Calculated properties

According to r2SCAN+rVV10, TiPtSeSTe2 (space group P1) has a DOS within ~0.4 eV of EF of 0.231 states/eV per atom and a ΔH_mix relative to TiPtSe2Te2 (Cm) and TiPtS2Te2 (Cm) of -0.163 meV/atom. According to HSE06, a Ge_Si^0 center (site 5 of 10) in SnGeSi10 (space group P3m1) (48-site supercell, all Δμ = 0 relative to the elemental phases) (remark: doubtful: it includes the strain energy of another functional's geometry) has a formation energy of 0.00 eV. According to r²SCAN, LaSnSe (space group I4/mmm) has a DOS within ~0.2 eV of EF of 0.436 states/eV per atom. At the r²SCAN level, AuCu3-type USn3 (remark: not the ground state) shows a DOS within ~0.2 eV of EF of 0.947 states/eV per atom and an average band velocity magnitude at EF of 4.103 10⁵ m/s. At the r²SCAN level, a La_i^0 center in Sr2LaRh (space group Cm) (supercell size: 36 atoms) shows a maximum change in position of a host atom of 2.663 angstrom. According to r2SCAN-L, HfTi3N (space group Amm2) has a calculated electronic band gap of 0.00 eV. According to MS2, TaVSi (space group P-62m) (remark: doubtful: it includes the strain energy of another functional's geometry) has a formation energy of -0.50 eV per atom. According to r²SCAN, a neutral O vacancy (site 4 of 6) in SnTaNbO6 (space group Cm) (27-atom cell, from the pure elements) has a formation energy of 5.06 eV. At the r2SCAN+SOC level, a Vac_N^0 center (site 1 of 2) in Y3Zr2N4 (space group P-3m1) (36-site supercell, all Δμ = 0 relative to the elemental phases) shows a formation energy of 4.33 eV. According to SevenNet-0 (machine-learned potential), the (010) face of LaSbP2 (space group Cm) (15.9 Å thick layer) (remark: doubtful: the cells may differ in a second way, such as a distortion that only some of them made, so their differences needn't come from the stated change) has a specific surface energy of 0.71 J/m². According to r²SCAN, the (110) face of Ba4PtAg2 (space group C2/m) (4.5 Å thick layer) has a DOS within ~0.2 eV of EF of 0.863 states/eV per atom. At the r²SCAN level, the (100) face of Nb2WMo6 (space group C2/m) (18.2 Å thick layer) shows an average nearest-neighbor distance of 2.672 angstrom, a height difference between the highest and lowest nuclei in the film of 17.20 angstrom and a separation of the closest pair of atoms of 2.503 angstrom.